Calculated properties

## GaPdBa2 [No. 160]
r2SCAN+rVV10 results
formation energy per atom: -0.53 eV atom⁻¹

## SnLa2O2 [No. 139]
r²SCAN results
R(450 nm): 29 %
R(550 nm): 12 %
R(633 nm): 36 %
R(650 nm): 47 %

## Mo2W4VNb [No. 115]
r²SCAN results
DOS at E_F with SOC: 0.42 per eV per atom

## SnZn12Mg16 [No. 8]
r²SCAN results
worst-axis ρ_0λ: 24.5 ×10⁻¹⁶ Ω m²

## CuNi2 [No. 164]
r2SCAN + spin-orbit coupling results
magnetocrystalline anisotropy constant: -0.79 MJ/m³
E_MCA: -0.080 meV per magnetic atom
spin magnetization μ₀M: 0.45 T

## ZnAg3Ba2Sb4 [No. 115]
r2SCAN+rVV10 results
worst-axis ρ_0λ: 583 ×10⁻¹⁶ Ω m²

## Zn9Mg2Ca3 [No. 71]
r²SCAN results
volume: 19.2 Å³/atom

## C8H8Ag2N4O5S [No. 2]
r2SCAN+rVV10 shifted to the HSE06 gap results
refractive index in the long-wavelength limit: 1.91
optical dielectric constant: 3.63
refractive index n (λ = 589 nm): 2.02
static electronic birefringence: 0.468
optical birefringence at 589 nm: 0.640
photon energy hν at the 1 per micron onset of direct absorption: 2.48 eV

## Ga2Zn5Cu5 [No. 166]
r²SCAN results
formation energy per atom: -0.06 eV atom⁻¹

## Ca2CrRuO6 [P21/c]
r²SCAN results
avg. spin mag. moment per Cr (own + induced): 2.65 μ_B
avg. spin mag. moment per Ru (own + induced): 2.65 μ_B

## ordered W0.5Mo0.5Al [No. 99]
r²SCAN results
remark: metallic, and in good metals electrons carry most of the heat
electron thermal conductivity k_e at 300 K (WF law): 52 W m⁻¹ K⁻¹
B/G: 1.57
longitudinal speed of sound: 6.21 km/s
shear wave velocity: 3.65 km/s
mean sound velocity v_m: 4.04 km/s
Debye temperature: 485 K
minimum lattice thermal conductivity κ_min: 1.2 W m⁻¹ K⁻¹

## Ba3BO3As [No. 194]
r²SCAN results
energy separation between the two highest valence bands: 0.25 eV